First-principles data

At the a collision-limit estimate on ωB97M-V//PBE0-D3(BJ) level, the gas-phase reaction AsH2(nPr) → AsH2 + nPr (remark: not checked against measurements) shows a log₁₀ of the upper-bound high-pressure-limit rate coefficient in s⁻¹ at 200 °C of -8.7, a log₁₀ of the upper-bound high-pressure-limit rate coefficient in s⁻¹ at 300 °C of -3.9 and a log₁₀ of the upper-bound high-pressure-limit rate coefficient in s⁻¹ at 400 °C of -0.5. At the r2SCAN level, a Zn atom (bonded to 5 O; to 4 O without the defect; 2.54 Å from the defect) at interstitial H (charge -1; as a hydroxyl; nearest metals Zn at 2.5 Å, Zn at 2.5 Å, Zn at 3.2 Å, Ga at 3.6 Å and In at 3.6 Å) in underdense amorphous InGaZnO4 of density 4.75 g/cm³ (remark: not checked against measurements; a learned potential made the glass; metals trap two of the electrons, and in HSE06 such forms are almost never as stable as charge +1; without the cell's charged background, about 0.2 eV higher per unit of positive charge; with the core hole its sign may differ) shows an initial-state zinc 1s core-electron binding energy minus its mean value in the film without defects of -0.60 eV and an initial-state chemical shift of the Zn 1s XPS binding energy from the same atom's defect-free value of -0.08 eV. According to RPBE//r2SCAN+rVV10, the etch step SF4(g) → 3 F (each on 1 Si) + SF (on 1 N), with the surface's Si-N parted (SF4 breaking its S-F bond) on β-Si3N4(0001) (clean surface) (1.50 nm² supercell) (remark: not checked against measurements; the surface is metastable, as it has a lower form) has an energy of the product state with respect to the non-interacting reactants of -6.70 eV. At the one-shot HSE06 on r2SCAN+rVV10 orbitals and geometries level, a free-standing (001) film of 6 cation layers cut from polar orthorhombic (Pca21) Hf0.5Zr0.5O2 (polar axis c, Hf and Zr in alternate planes, bare, faces named by its polarization as cut) (remark: not checked against measurements; the film left that phase as it relaxed, and what it became depends on the search) shows a surface excess energy per unit area relative to the parent crystal, averaged over both sides of 1.419 J/m2 and a ΔE vs. bulk monoclinic (P21/c) of 457.1 meV per cation.